formula & space group & method & remark & mixing energy relative to Ni$_{3}$Ge and Ni$_{3}$Ga in the Pm$\bar{3}$m structure [meV per atom] \\
\hline
Ni$_{9}$GaGe$_{2}$ & P$\bar{3}$m1, no. 164 & mBEEF & doubtful: it includes the strain energy of another functional's geometry & -2.548 \\